Formula; Symmetry; Case; Theory; Remark; Calculated E_gap [eV]
Zr6Bi2SbO6; Fmmm, orthorhombic; -; DFT (PBEsol); doubtful: it relaxed to a cell whose proportions differ from the given one's by over 8%; 0.00
Mg4Au2Sn (0001) surface; R-3m, rhombohedral; 7.7 Å thick film; hybrid DFT (HSE06); -; 0.00
ZnInPSe; R3m, rhombohedral; -; hybrid DFT (HSE06); -; 1.73
Ni2HfGe2 (100) surface; P4/nmm, tetragonal; 7.5 Å thick film; hybrid DFT (HSE06); -; 0.00
Al5NP3As (010) surface; Imm2, orthorhombic; 5.7 Å thick film; HSE12; -; 0.59
Zr3Pt2PdZn3; P-62m, hexagonal; -; hybrid DFT (HSE06); -; 0.00
NaSO2 (001) surface; P2/c, monoclinic; 8.6 Å thick film; hybrid DFT (HSE06); -; 0.00
TiCo3 (0001) surface; P63/mmc, hexagonal; 6.2 Å thick film; PBEsol+SOC; -; 0.00
Y8ZnAl2; C2/m, monoclinic; -; r2SCAN+SOC; -; 0.00
NiAu3 (110) surface; P4/mmm, tetragonal; 4.1 Å thick film; HSE03; -; 0.00
Ti4Nb2CN5; C2/m; (100) surface, 4.5 Å film; hybrid DFT (HSE06); -; 0.00
Ag2GeS2Se; Cmc21; (100) surface, 17.7 Å film; DFT (r2SCAN); -; 1.20